crystal	space group	case	observed	method	remark	result
InAu₂Sb	R3̄m, no. 166	(112̄0)-oriented surface, 8.3 Å film	-	DFT-r2SCAN	-	mean density of states in a window of roughly ±0.2 eV centred on EF 0.418 states/eV per atom
MgBi2O6	P42/mnm	Co substituting for Mg, 1 in 4	undoped MgBi2O6 (P42/mnm): optical gap = 1.8 eV (diffuse reflectance)	r2SCAN0	-	calculated largest energy gap near the Fermi level 1.297 eV; calculated HOMO-LUMO energy gap ΔEHL 1.297 eV; total magnetic moment per cell 3 Bohr magnetons; largest local spin magnetic moment μ_spin 2.739 Bohr magnetons
Ac₂MnO₂Se₂	P1̄, no. 2	neutral interstitial O, 28-atom cell, from the pure elements	-	DFT-HSE06	-	formation energy E_f -0.8 eV
AsP3	R3	-	-	DFT-r2SCAN	-	a-axis lattice constant 7.917 angstrom; lattice parameter c 4.564 angstrom
BaPdZnAl	R3m, no. 160	neutral antisite Pd on the Zn sublattice, 32-atom cell, from the pure elements	-	r2SCAN+SOC	-	formation energy E_f -0.5 eV
InAl₄BP₆	Cm, no. 8	-	-	MACE-MPA-0 (machine-learned potential)	-	B0 90 GPa
PtPdV6Si4	Pm	-	-	DFT-HSE06	-	mean density of states in a window of roughly ±0.4 eV centred on EF 0.427 states/eV per atom
Sc₄SbTe₃	C2/m, no. 12	-	-	DFT-PBEsol	-	mean density of states in a window of roughly ±0.4 eV centred on EF 0.668 states/eV per atom
ordered MoVS₂.₅Te₁.₅	P3m1, no. 156	neutral antisite vanadium on the Mo sublattice (next to 6 Te), 36-atom cell	-	DFT-r2SCAN	-	mean density of states in a window of roughly ±0.4 eV centred on EF 0.337 states/eV per atom; spin polarization near the Fermi level -16.03 %; total magnetic moment per cell 7.211 Bohr magnetons; largest local spin magnetic moment μ_spin 1.147 Bohr magnetons
ordered In₀.₂₅Ga₀.₅Al₀.₂₅Sb	I4̄2m, no. 121	neutral antisite In on the Al sublattice, 32-atom cell, from the pure elements	-	optB88-vdW	doubtful: it includes the strain energy of another functional's geometry	formation energy E_f 0.5 eV
gadolinium pyrogermanate	C2/m, no. 12	neutral Ge-site vacancy, 33-atom cell	-	DSH	doubtful	calculated largest energy gap near the Fermi level 4.904 eV
plutonium trichloride	P6₃/m, no. 176	Ti atom occupying a Pu lattice site, 1 in 6	-	DFT-PBEsol	-	a-axis lattice constant 7.570 angstrom; lattice parameter c 3.885 angstrom; ⟨dNN⟩ (dopant site, 9-fold coordination) 2.748 angstrom; relative change in mean atomic volume 0.892 %
ordered Sn₀.₅Si₀.₅C₃	I4̄, no. 82	-	-	DFT-PBEsol	-	me* 0.82 mₑ
Ti₆VRh₅	Cmmm, no. 65	-	-	MACE-MPA-0 (machine-learned potential)	-	min. optical phonon freq. at Γ (imag. as negative) 91.18 1/cm
VB3	C2/m	-	-	DFT-r2SCAN	-	formation energy per atom -0.5 eV/atom
Ca₄PdIn	C2/c, no. 15	(001)-oriented surface, 8.4 Å film	-	DFT-r2SCAN	-	workfunction 2.9 eV